Simulation summary

orthorhombic In5Ni6Pd (Imm2) / SevenNet-l3i5 (machine-learned potential) / mean atomic volume 17.0 Å^3/atom
hexagonal ordered W0.5Mo0.5Se2 (P-6m2), +3% biaxial (0001) strain at constant perpendicular cell length / PBE+D3(BJ) (remark: without LO-TO splitting) / top zone-centre optical mode 340 cm-1